## C26H16O2 [P2/c]
SevenNet-0+D3(BJ) (machine-learned potential) results
formation enthalpy: -0.1 eV/atom

## RbHg2GaTe4 [I222, No. 23]
vdW-DF-cx results
remark: doubtful: it includes the strain energy of another functional's geometry
formation enthalpy: -0.4 eV/atom

## C40 WAl2
MACE-MPA-0 (machine-learned potential) results
formation enthalpy: -0.1 eV/atom

## ScTiCo2 [P4/mmm]
RPA@PBEsol results
remark: doubtful: it includes the strain energy of another functional's geometry
formation enthalpy: -0.3 eV/atom

## Sc5RhCu4 [P4/mmm, No. 123]
PET-OMAD-S (machine-learned potential) results
formation enthalpy: -0.4 eV/atom

## Sr2N (strontium subnitride) [R-3m, No. 166]
SevenNet-l3i5 (machine-learned potential) results
remark: doubtful: it includes the strain energy of another functional's geometry
formation enthalpy: -0.6 eV/atom

## Hf2MnTe4 [C2/m]
r2SCAN results
formation enthalpy: -0.8 eV/atom

## C3H5F5NNb [Pna21]
r2SCAN+D3(BJ) results
formation enthalpy: -1.4 eV/atom

## ScAg4Sn [F-43m, No. 216]
r2SCAN results
formation enthalpy: -0.1 eV/atom

## AlB4N3As2 [R3m, No. 160]
PET-MAD-S 1.6 (machine-learned potential) results
formation enthalpy: -0.3 eV/atom

## Ir4ZnGa3 [R-3m, No. 166]
PET-OMat-S (machine-learned potential) results
formation enthalpy: -0.4 eV/atom

## ScNi2Cd [Fm-3m, No. 225]
WC results
remark: doubtful: it includes the strain energy of another functional's geometry
formation enthalpy: -0.3 eV/atom

## C7H7NO3S [P-1, No. 2]
SevenNet-0+D3(BJ) (machine-learned potential) results
remark: doubtful: it relaxed to a cell whose proportions differ from the given one's by over 8%
formation enthalpy: -0.2 eV/atom

## NbMnPtAl [F-43m, No. 216]
r2SCAN results
formation enthalpy: -0.4 eV/atom

## BaZnInGa2 [Imm2]
PBEsol results
formation enthalpy: -0.4 eV/atom

## Al7AsSb6 [I-4m2, No. 119]
PET-OMAD-S (machine-learned potential) results
formation enthalpy: -0.2 eV/atom

## Ag2CuSnSe4 [I-4]
PBEsol results
formation enthalpy: -0.2 eV/atom

## HfScRu [Pmmm, No. 47]
TPSS results
remark: doubtful: it includes the strain energy of another functional's geometry
formation enthalpy: -0.4 eV/atom

## TiCo2 [I41/amd, No. 141]
PET-OMat-S (machine-learned potential) results
formation enthalpy: -0.3 eV/atom

## Ag2CdGeSe3Te [Cm, No. 8]
MACE-MPA-0+D3(BJ) (machine-learned potential) results
formation enthalpy: -0.2 eV/atom

## La2TeS [R-3m]
vdW-DF3-opt1 results
formation enthalpy: -2.0 eV/atom

## H4MnBi3NS6 [R3, No. 146]
HSE06 results
formation enthalpy: -0.4 eV/atom

## ScPt2Ga [Cmcm, No. 63]
r2SCAN results
remark: doubtful: it includes the strain energy of another functional's geometry
formation enthalpy: -1.1 eV/atom

## Ba8Sn3GeP8 [P1]
PET-OMat-S (machine-learned potential) results
formation enthalpy: -0.8 eV/atom